Calculated properties

clean TiN(100) surface, surface Ti atom (bonded to 5 N, and to As of the adsorbate; 0.1 Å below the adsorbate-free surface's top heavy atom) beside intact adsorbed AsH3, adsorbate coverage of 0.86 per nm² by r2SCAN ΔSCF on r2SCAN+rVV10 geometries (remark: its lab check passed, but had no case like this; its calibration, in a metal, may not carry over) → core-level Ti 2p3/2 binding energy (from the Fermi level, calibrated to one measured line) 454.76 eV
bare C54-TiSi2(001), surface Ti atom (bonded to 6 Si, and to 2 F of the adsorbate; level with the adsorbate-free surface's top heavy atom) beside intact adsorbed MoF6, coverage 0.64 per nm² by r2SCAN ΔSCF on r2SCAN+rVV10 geometries (remark: its lab check passed, but had no case like this; the thin slab distorts; the surface is metastable, as it has a lower form; partly dissociated, with a bond stretched by over 18%; its calibration, in a metal, may not carry over; at best metastable, as a reacted form is lower; a bond of the surface opens) → core-level Ti 2p3/2 binding energy (from the Fermi level, calibrated to one measured line) 454.34 eV
monoclinic HfO₂(010) sandwiched between TiN(001) electrodes with an excess of 3.7 O atoms/nm², Ti atom (bonded to 6 N at 2.10 to 2.15 Å; 4.2 Å into the electrode from the electrode's outer plane) in a stack by r2SCAN ΔSCF (remark: atoms' shifts narrowly missed their lab check; one small model of the interface) → core-level Ti 2p3/2 binding energy (from the Fermi level, calibrated to one measured line) 454.97 eV, core-level Ti 2p binding-energy shift (relative to the mean line inside the electrode) 0.01 eV